Simulation summary

Ge(100)-2×1:H, with a single H on every dimer atom, reaction Ge-H* + SiH3Cl → Ge-SiH2Cl* + H2, 1.28 nm² cell; r²SCAN+rVV10; newly formed Si-Ge bond length in the product: 2.38 angstrom
otherwise H-terminated Si(001)-(2×1) with rebonded SB steps, reaction SiHCl3(g) → SiHCl2* + Cl* (dissociative adsorption) at two neighbouring rebonded atoms at a step's foot (bare Ge and bare Ge), 4.73 nm² cell; r²SCAN+rVV10; new Si-Ge bond length in the product: 2.38 angstrom; new Cl-Ge bond length in the product: 2.19 angstrom